First-principles data

According to r²SCAN, Nb6NiAs2 in P-62m has an interband ε2 (3 eV) of 18 and an interband ε2 (5 eV) of 11.